Q: What does PBE+U give for Li6V2O7 (space group C2/m)?
A: The magnetic moment per atom is 0.00 μ_B/atom.

Q: What does PBE+U give for MgCr2F10 (space group C2)?
A: The magnetic moment per atom is 0.00 μ_B/atom.

Q: What does DFT (PBEsol) give for Mn4InAlB4 (space group Cmmm) (spins alternating (001) planes)?
A: The magnetic moment per atom is 0.00 μ_B/atom.

Q: What does DFT (PBEsol) give for Mn6AgZnN2 (space group P4/mmm)?
A: The magnetic moment per atom is 1.05 μ_B/atom.

Task: estimate the DFT (PBEsol) result for MnCo (space group Pm-3m) ((111) in-plane biaxial strain of -1.5%).
Answer: magnetic moment per atom 1.99 μ_B/atom

Task: estimate the rev-vdW-DF2 result for Li2Co3F8 (space group R-3m) (2 GPa).
Answer: magnetic moment per atom 0.69 μ_B/atom

Q: What does DFT (PBE) give for Mn2Cu3Ni3 (space group P-4m2)?
A: The magnetic moment per atom is 1.15 μ_B/atom.

Task: estimate the r2SCAN meta-GGA result for Co3Ag3Sn2 (space group R3m) (FM spin arrangement).
Answer: magnetic moment per atom 0.62 μ_B/atom

Q: What does AM05 give for Sr2VReS6 (space group Fm-3m)?
A: The magnetic moment per atom is 0.02 μ_B/atom.

Q: What does DFT (PBE) give for RuRhCo2 (space group Cmmm) (under biaxial strain of +1.6% in the (001) plane, other dimensions fixed)?
A: The magnetic moment per atom is 0.56 μ_B/atom.

Q: What does vdW-DF-cx give for VNbO4 (space group Cmmm) (+2% biaxial strain in the (010) plane)?
A: The magnetic moment per atom is 0.31 μ_B/atom.

Q: What does DFT-LDA give for MnCl2 (space group R-3m) (in the unit cell of CoCl2)?
A: The magnetic moment per atom is 1.67 μ_B/atom.